Relaxed structures from a DFT study of Si on As's site at the As core of the perfect 60° dislocation in GaAs (F-43m)

They can include metastable forms and reference structures, such as a clean host or a free molecule. Learned potentials proposed many of the starting structures, and made any amorphous part.

The defect in the dipole's cell (As287Ga288Si, charge -1), relaxed in r2SCAN:
576
Lattice="18.9511 -19.7375 -0.8986 22.6495 19.7375 0.508 0 0 16.0337" pbc="T T T"
As 24.823 -0.432 -0.228
As 23.015 -3.708 0.013
Ga 18.332 -2.881 0
Ga 25.32 -2.869 0.015
Ga 23.181 -6.171 0.141
As 16.097 -3.754 0.088
As 20.657 -16.865 0.209
Ga 23.045 -16.035 0.21
As 23.198 -13.563 0.235
As 25.61 -10.272 0.23
Ga 20.932 -9.454 0.222
As 20.876 -6.993 0.163
As 27.959 -6.917 0.206
Ga 16.266 -6.194 0.223
As 30.336 -3.432 0.188
Ga 16.131 -16.037 0.267
As 16.281 -13.582 0.326
Ga 25.561 -12.766 0.251
Ga 18.587 -12.743 0.265
As 18.627 -10.287 0.266
Ga 27.955 -9.438 0.27
Ga 30.3 -5.989 0.271
Ga 14.071 -9.478 0.385
As 14.011 -7.058 0.391
Ga 11.619 -3.031 0.422
As 11.107 -0.655 0.385
As 11.787 -10.288 0.511
Ga 32.876 -2.737 0.494
Ga 9.475 -6.37 0.615
As 7.162 -7.053 0.725
As 40.428 -0.439 0.662
As 33.503 -0.316 0.738
Ga 35.916 0.446 0.693
As 9.45 -4 0.758
As 36.466 2.868 0.837
Ga 5.173 -2.853 0.888
Ga 1.204 0.436 1.047
Ga 32.141 3.972 1.007
Ga 34.448 7.045 0.96
As 5.725 -0.446 1.067
As 8.833 2.753 1.124
As 29.904 3.112 1.143
As 32.134 6.359 1.06
Ga 8.188 0.304 1.151
As 11.319 6.008 1.25
Ga 27.562 7.076 1.24
Ga 29.814 10.282 1.163
Ga 11.342 3.452 1.266
Ga 13.65 6.925 1.326
As 13.658 9.449 1.274
As 27.522 9.494 1.257
Ga 16.001 10.273 1.347
Ga 25.332 13.589 1.341
Ga 25.444 3.744 1.411
As 18.403 6.152 1.406
As 25.313 6.188 1.352
Ga 20.708 6.982 1.402
As 20.668 9.443 1.375
Ga 22.973 10.281 1.351
As 23.027 12.736 1.38
As 16.063 12.762 1.353
Ga 18.424 13.557 1.396
As 25.504 16.037 1.42
As 16.249 2.833 1.463
As 23.21 2.86 1.503
Ga 18.549 3.685 1.49
As 18.62 16.021 1.457
Ga 20.997 16.863 1.465
As 14.446 -0.54 1.556
Ga 16.672 0.382 1.67
Ga 23.618 0.422 1.732
As 21.364 -0.441 1.75
As 28.274 -0.355 1.773
As 19.519 -3.717 2.026
Ga 21.793 -2.881 1.987
As 26.604 -3.654 2.063
Ga 14.92 -2.928 2.072
Ga 28.948 -2.768 2.121
Ga 30.269 0.906 2.068
Ga 19.549 -16.027 2.22
Ga 22.049 -12.738 2.24
As 22.097 -10.27 2.228
Ga 24.427 -9.452 2.224
As 17.421 -7.014 2.227
As 24.39 -6.975 2.161
Ga 19.699 -6.172 2.159
Ga 26.716 -6.135 2.186
As 17.208 -16.885 2.258
As 19.717 -13.567 2.261
Ga 15.187 -12.729 2.345
As 29.12 -10.313 2.293
Ga 17.487 -9.46 2.275
As 31.476 -6.883 2.307
As 15.202 -10.295 2.374
Ga 12.867 -6.258 2.412
As 12.739 -3.849 2.406
Ga 10.641 -9.516 2.539
Ga 33.853 -6.12 2.453
As 34.014 -3.635 2.505
As 10.611 -7.121 2.597
Ga 36.452 -2.862 2.568
As 36.971 -0.432 2.685
Ga 39.356 0.419 2.676
Ga 6.077 -6.198 2.753
Ga 8.465 -2.997 2.787
Ga 32.572 0.732 2.786
As 6.18 -3.779 2.854
Ga 35.468 3.79 2.861
As 35.544 6.211 2.942
As 2.273 -0.42 3.043
As 33.175 3.087 2.98
Si 9.131 -0.726 3.066
Ga 4.665 0.415 3.072
As 5.227 2.852 3.105
Ga 7.685 3.617 3.136
Ga 30.999 7.118 3.088
As 30.966 9.518 3.145
Ga 28.761 3.906 3.165
As 7.766 6.115 3.161
As 28.72 6.312 3.226
Ga 10.142 6.893 3.233
As 12.663 2.703 3.309
As 24.113 9.455 3.347
Ga 12.488 10.322 3.257
Ga 26.394 10.308 3.277
As 26.428 12.74 3.327
As 26.598 2.915 3.422
Ga 14.977 3.633 3.422
As 14.878 6.124 3.353
As 21.882 6.16 3.411
Ga 17.203 6.966 3.397
Ga 24.16 7.008 3.36
As 17.179 9.445 3.361
Ga 19.507 10.264 3.379
As 19.571 12.729 3.397
Ga 21.901 13.564 3.394
Ga 24.434 16.887 3.439
Ga 13.155 0.225 3.455
As 19.764 2.858 3.52
Ga 22.036 3.704 3.491
As 22.096 16.021 3.459
As 17.902 -0.446 3.724
Ga 20.158 0.41 3.713
Ga 27.042 0.5 3.724
As 24.823 -0.432 3.78
As 23.015 -3.707 4.021
Ga 18.331 -2.88 4.008
Ga 25.32 -2.869 4.023
Ga 23.181 -6.171 4.149
As 16.097 -3.755 4.093
As 20.657 -16.865 4.216
Ga 23.044 -16.035 4.208
As 23.198 -13.563 4.242
As 25.61 -10.272 4.239
Ga 20.932 -9.454 4.23
As 20.876 -6.993 4.171
As 27.958 -6.917 4.215
Ga 16.266 -6.193 4.231
As 30.336 -3.432 4.197
Ga 16.131 -16.037 4.275
As 16.281 -13.582 4.334
Ga 25.562 -12.766 4.258
Ga 18.587 -12.743 4.272
As 18.627 -10.287 4.274
Ga 27.955 -9.438 4.278
Ga 30.299 -5.989 4.28
As 11.129 -0.64 4.343
Ga 14.071 -9.477 4.394
As 14.011 -7.057 4.397
Ga 11.621 -3.001 4.429
As 11.788 -10.289 4.519
Ga 32.876 -2.736 4.502
Ga 9.475 -6.358 4.632
As 7.163 -7.051 4.732
As 9.451 -3.985 4.738
As 40.427 -0.439 4.671
As 33.503 -0.316 4.746
Ga 35.916 0.446 4.701
As 36.466 2.868 4.845
Ga 5.172 -2.856 4.872
Ga 8.188 0.289 4.98
Ga 32.141 3.971 5.016
Ga 34.449 7.045 4.968
As 5.719 -0.452 5.08
Ga 1.204 0.436 5.052
As 32.134 6.359 5.068
As 8.834 2.736 5.153
As 29.904 3.112 5.152
Ga 27.562 7.077 5.248
Ga 29.815 10.284 5.172
Ga 11.34 3.448 5.268
As 11.318 6.006 5.256
Ga 13.649 6.925 5.333
As 13.658 9.448 5.282
As 27.523 9.495 5.265
Ga 25.332 13.588 5.346
Ga 25.444 3.744 5.42
As 18.404 6.153 5.415
As 25.314 6.188 5.361
Ga 20.709 6.983 5.411
As 20.668 9.444 5.384
Ga 16.001 10.273 5.356
Ga 22.973 10.281 5.359
As 23.027 12.736 5.388
As 16.063 12.762 5.362
Ga 18.423 13.557 5.404
As 25.503 16.036 5.427
As 16.252 2.833 5.469
As 23.21 2.861 5.511
Ga 18.55 3.687 5.498
As 18.62 16.021 5.466
Ga 20.996 16.863 5.473
As 14.471 -0.543 5.559
Ga 16.687 0.383 5.689
Ga 23.619 0.422 5.741
As 21.364 -0.44 5.76
As 28.274 -0.355 5.781
As 19.519 -3.717 6.034
Ga 21.793 -2.881 5.995
As 26.604 -3.654 6.072
Ga 14.929 -2.929 6.082
Ga 28.948 -2.768 6.129
Ga 30.269 0.907 6.078
Ga 19.548 -16.027 6.227
Ga 22.048 -12.738 6.246
As 22.097 -10.27 6.236
Ga 24.426 -9.452 6.232
As 17.422 -7.014 6.235
As 24.39 -6.975 6.17
Ga 19.699 -6.172 6.167
Ga 26.716 -6.135 6.194
As 17.208 -16.885 6.266
As 19.717 -13.567 6.269
As 29.119 -10.315 6.302
Ga 17.487 -9.46 6.283
As 31.475 -6.884 6.315
Ga 15.187 -12.729 6.353
As 15.202 -10.295 6.382
Ga 12.871 -6.258 6.421
As 12.745 -3.848 6.403
Ga 10.643 -9.518 6.547
Ga 33.853 -6.121 6.461
As 34.013 -3.636 6.513
As 10.616 -7.123 6.605
Ga 36.451 -2.862 6.577
As 36.97 -0.432 6.694
Ga 39.355 0.419 6.684
Ga 6.079 -6.2 6.759
Ga 8.47 -3.079 6.788
Ga 32.572 0.732 6.794
As 6.164 -3.771 6.856
Ga 35.468 3.789 6.87
As 33.175 3.086 6.988
As 35.544 6.211 6.951
As 9.059 -0.708 7.082
As 2.266 -0.419 7.055
Ga 4.654 0.423 7.068
As 5.217 2.856 7.111
Ga 7.668 3.619 7.137
Ga 30.999 7.118 7.096
Ga 28.762 3.907 7.174
As 7.764 6.115 7.171
As 28.72 6.313 7.235
Ga 10.142 6.89 7.239
As 30.968 9.518 7.153
As 12.663 2.702 7.308
Ga 12.487 10.321 7.266
Ga 26.396 10.309 7.285
As 26.429 12.743 7.334
Ga 13.132 0.226 7.416
As 26.598 2.916 7.43
Ga 14.981 3.63 7.428
As 14.877 6.12 7.361
As 21.883 6.161 7.42
Ga 17.202 6.964 7.405
Ga 24.161 7.009 7.369
As 17.178 9.443 7.369
As 24.114 9.457 7.355
Ga 19.507 10.263 7.388
As 19.57 12.729 7.406
Ga 21.9 13.564 7.402
Ga 24.434 16.887 7.444
As 19.765 2.858 7.528
Ga 22.037 3.705 7.5
As 22.096 16.02 7.468
As 17.909 -0.447 7.738
Ga 20.163 0.411 7.726
Ga 27.043 0.5 7.732
As 24.823 -0.431 7.789
As 23.015 -3.707 8.029
Ga 18.335 -2.882 8.018
Ga 25.32 -2.868 8.032
As 16.101 -3.756 8.104
As 20.653 -16.864 8.225
Ga 23.038 -16.032 8.217
As 25.609 -10.272 8.248
Ga 20.932 -9.454 8.238
As 20.876 -6.993 8.179
As 27.958 -6.918 8.223
Ga 16.269 -6.194 8.24
Ga 23.181 -6.17 8.157
As 30.336 -3.432 8.205
Ga 16.131 -16.037 8.283
As 16.281 -13.582 8.342
As 23.196 -13.561 8.251
Ga 25.559 -12.765 8.267
Ga 18.587 -12.743 8.281
As 18.627 -10.287 8.282
Ga 27.955 -9.439 8.287
Ga 30.299 -5.99 8.288
Ga 14.073 -9.478 8.402
As 14.013 -7.058 8.406
Ga 11.643 -3.02 8.431
As 11.134 -0.646 8.401
As 11.789 -10.29 8.528
Ga 32.875 -2.737 8.511
Ga 9.477 -6.364 8.635
As 7.163 -7.048 8.74
As 40.424 -0.439 8.681
Ga 35.915 0.445 8.709
As 9.467 -3.984 8.755
As 33.503 -0.317 8.754
Ga 5.175 -2.859 8.886
As 36.467 2.867 8.853
Ga 32.141 3.971 9.024
Ga 34.449 7.044 8.977
As 5.709 -0.442 9.083
Ga 8.143 0.318 9.07
Ga 1.198 0.438 9.062
As 32.135 6.359 9.076
As 8.825 2.739 9.153
As 29.905 3.112 9.16
Ga 29.817 10.284 9.18
Ga 11.354 3.441 9.277
As 11.315 5.999 9.265
Ga 13.649 6.92 9.341
Ga 27.563 7.078 9.257
As 13.656 9.445 9.291
As 27.524 9.496 9.273
Ga 25.444 3.745 9.428
As 18.403 6.151 9.423
As 25.315 6.189 9.369
Ga 20.709 6.982 9.419
As 20.669 9.443 9.392
Ga 16 10.271 9.364
Ga 22.973 10.282 9.367
As 23.028 12.737 9.396
As 16.062 12.76 9.37
Ga 18.423 13.556 9.413
Ga 25.334 13.589 9.355
As 25.504 16.039 9.434
As 16.25 2.831 9.477
As 23.21 2.861 9.52
Ga 18.55 3.684 9.506
As 18.619 16.02 9.475
Ga 20.995 16.862 9.482
As 14.445 -0.548 9.555
Ga 16.67 0.381 9.688
As 21.367 -0.44 9.771
As 28.275 -0.355 9.789
Ga 23.62 0.423 9.751
As 19.521 -3.718 10.044
Ga 21.794 -2.881 10.005
As 26.604 -3.654 10.08
Ga 14.93 -2.929 10.09
Ga 28.948 -2.768 10.138
Ga 30.269 0.907 10.087
Ga 19.547 -16.026 10.237
As 22.097 -10.269 10.245
Ga 24.425 -9.449 10.24
As 17.423 -7.015 10.245
As 24.389 -6.973 10.177
Ga 19.7 -6.172 10.177
Ga 26.716 -6.135 10.203
As 17.207 -16.885 10.275
As 19.716 -13.566 10.278
Ga 22.047 -12.737 10.256
As 29.119 -10.318 10.31
Ga 17.488 -9.461 10.292
As 31.475 -6.886 10.323
Ga 15.188 -12.73 10.361
As 15.203 -10.296 10.391
Ga 12.871 -6.262 10.428
As 12.747 -3.851 10.418
Ga 33.852 -6.122 10.47
As 34.013 -3.636 10.521
Ga 10.642 -9.518 10.554
As 10.614 -7.121 10.612
Ga 36.45 -2.863 10.585
As 36.968 -0.432 10.703
Ga 39.352 0.42 10.693
Ga 6.078 -6.205 10.77
Ga 8.465 -3.096 10.806
Ga 32.572 0.732 10.802
As 6.159 -3.775 10.869
Ga 35.469 3.788 10.878
As 33.176 3.086 10.996
As 35.545 6.209 10.959
As 9.051 -0.728 11.107
As 2.27 -0.417 11.06
Ga 4.655 0.43 11.088
As 5.212 2.86 11.121
Ga 31 7.118 11.104
Ga 7.662 3.616 11.152
Ga 28.762 3.907 11.182
As 7.763 6.112 11.177
As 28.72 6.313 11.243
Ga 10.141 6.886 11.249
As 30.967 9.518 11.162
As 12.666 2.699 11.323
Ga 12.487 10.318 11.274
Ga 26.395 10.308 11.294
As 26.427 12.742 11.343
Ga 13.144 0.224 11.44
As 26.598 2.916 11.438
Ga 14.983 3.631 11.438
As 14.877 6.12 11.37
As 21.882 6.16 11.428
Ga 17.203 6.964 11.413
Ga 24.16 7.008 11.377
As 17.178 9.443 11.377
As 24.113 9.457 11.364
Ga 19.507 10.263 11.396
As 19.57 12.729 11.414
Ga 21.901 13.564 11.41
As 19.764 2.857 11.537
Ga 22.036 3.704 11.508
As 22.096 16.021 11.475
Ga 24.435 16.888 11.454
As 17.897 -0.447 11.741
Ga 20.155 0.41 11.732
Ga 27.044 0.5 11.741
As 24.825 -0.432 11.798
As 23.016 -3.707 12.039
Ga 18.333 -2.882 12.026
Ga 25.321 -2.869 12.04
As 16.098 -3.755 12.113
As 20.654 -16.863 12.234
Ga 23.038 -16.031 12.234
Ga 20.932 -9.454 12.247
As 20.876 -6.993 12.189
As 27.958 -6.918 12.231
Ga 16.268 -6.194 12.248
Ga 23.181 -6.171 12.167
As 30.336 -3.432 12.213
Ga 16.131 -16.037 12.293
As 23.196 -13.56 12.26
Ga 25.558 -12.761 12.274
Ga 18.587 -12.743 12.29
As 18.628 -10.287 12.292
As 25.608 -10.269 12.253
Ga 27.955 -9.438 12.294
Ga 30.299 -5.99 12.296
As 16.281 -13.583 12.351
Ga 14.073 -9.48 12.41
As 14.013 -7.059 12.415
Ga 11.64 -3.02 12.446
As 11.137 -0.644 12.414
As 11.789 -10.291 12.534
Ga 32.875 -2.737 12.519
Ga 9.476 -6.367 12.645
As 40.426 -0.438 12.687
Ga 35.914 0.446 12.719
As 7.162 -7.049 12.75
As 9.466 -3.987 12.773
As 33.502 -0.317 12.763
Ga 5.174 -2.859 12.903
As 36.466 2.867 12.863
Ga 32.141 3.971 13.032
Ga 34.449 7.043 12.984
As 5.706 -0.442 13.096
Ga 8.139 0.318 13.094
Ga 1.201 0.438 13.072
As 32.135 6.359 13.084
As 8.825 2.739 13.162
As 29.905 3.112 13.169
Ga 29.817 10.283 13.189
Ga 11.355 3.439 13.291
As 11.316 5.998 13.275
Ga 27.563 7.077 13.265
As 13.656 9.444 13.299
As 27.524 9.496 13.282
Ga 25.444 3.744 13.437
As 18.403 6.151 13.431
As 25.314 6.189 13.377
Ga 13.649 6.919 13.351
Ga 20.708 6.982 13.427
As 20.668 9.443 13.4
Ga 16 10.27 13.373
Ga 22.973 10.281 13.376
As 23.027 12.737 13.405
As 16.062 12.76 13.378
Ga 18.423 13.556 13.421
Ga 25.333 13.589 13.365
As 25.503 16.039 13.444
As 16.249 2.832 13.488
As 23.21 2.861 13.528
Ga 18.549 3.684 13.516
As 18.62 16.02 13.482
Ga 20.996 16.862 13.49
As 14.438 -0.544 13.579
Ga 16.667 0.381 13.697
As 21.364 -0.441 13.776
As 28.275 -0.355 13.798
Ga 23.618 0.422 13.757
Ga 21.793 -2.881 14.013
As 19.519 -3.718 14.052
As 26.604 -3.655 14.089
Ga 14.926 -2.929 14.1
Ga 28.948 -2.769 14.146
Ga 30.269 0.907 14.095
Ga 19.548 -16.027 14.248
Ga 24.426 -9.452 14.249
As 24.39 -6.975 14.187
Ga 19.699 -6.172 14.185
Ga 26.716 -6.135 14.211
As 17.208 -16.885 14.283
As 19.717 -13.567 14.287
Ga 22.048 -12.738 14.266
As 22.097 -10.27 14.254
As 29.12 -10.315 14.318
Ga 17.487 -9.46 14.301
As 17.422 -7.014 14.253
As 31.476 -6.884 14.332
Ga 15.187 -12.729 14.37
As 15.203 -10.296 14.4
Ga 12.87 -6.263 14.437
As 12.745 -3.852 14.431
Ga 33.853 -6.121 14.478
As 34.013 -3.635 14.53
Ga 10.643 -9.523 14.561
As 10.616 -7.128 14.619
Ga 36.451 -2.862 14.594
As 36.97 -0.432 14.711
Ga 39.356 0.42 14.701
Ga 6.075 -6.205 14.781
Ga 8.46 -3.097 14.827
Ga 32.572 0.732 14.812
As 6.154 -3.778 14.884
Ga 35.468 3.79 14.887
As 33.176 3.087 15.005
As 35.544 6.211 14.968
As 9.009 -0.725 15.13
As 2.271 -0.418 15.067
Ga 4.658 0.426 15.111
As 5.218 2.859 15.131
Ga 30.999 7.117 15.112
Ga 7.667 3.628 15.163
Ga 28.762 3.906 15.19
As 7.762 6.122 15.181
As 30.967 9.516 15.17
As 12.662 2.699 15.338
As 28.72 6.312 15.252
Ga 10.142 6.891 15.259
Ga 12.487 10.321 15.282
Ga 26.394 10.307 15.303
As 26.598 2.915 15.447
Ga 14.98 3.629 15.449
As 14.876 6.12 15.379
As 21.882 6.16 15.436
Ga 17.202 6.964 15.422
Ga 24.16 7.008 15.386
As 17.178 9.443 15.386
As 24.112 9.456 15.372
Ga 19.507 10.263 15.405
As 19.571 12.729 15.422
As 26.425 12.74 15.353
Ga 21.901 13.564 15.419
Ga 13.132 0.222 15.471
As 19.763 2.857 15.546
Ga 22.036 3.704 15.517
As 22.097 16.021 15.484
Ga 24.435 16.888 15.466
As 17.9 -0.447 15.747
Ga 20.157 0.41 15.738
Ga 27.043 0.5 15.749
